{"compound": "WSeTe", "system": "two-dimensional structure, in-plane strain: +0.5%, biaxial", "method": "PET-OMat-S (machine-learned potential)", "lowest optical phonon at the zone centre (negative if imaginary) [cm⁻¹]": 135.9}
{"compound": "BaSrZr2O6", "space_group": "Amm2", "method": "DFT-PBE", "formation energy [eV/atom]": -3.30}
{"compound": "B2 AuCd", "space_group": "Pm-3m", "method": "DFT (LDA)", "density of states within about 0.2 eV of the Fermi level [states/eV per atom]": 0.235, "mean Fermi velocity [10⁵ m/s]": 15.29}
{"compound": "tetragonal ordered Ge₀.₅Si₂.₅N₄", "space_group": "I4̄, tetragonal", "system": "+2.25% equibiaxial strain in (100), other strain components zero", "method": "DFT-PBE", "mean distance to the nearest neighbour [Å]": 1.781, "shortest distance from Si to its first shell of neighbours [Å]": 1.762, "longest distance from Si to its first shell of neighbours [Å]": 1.802}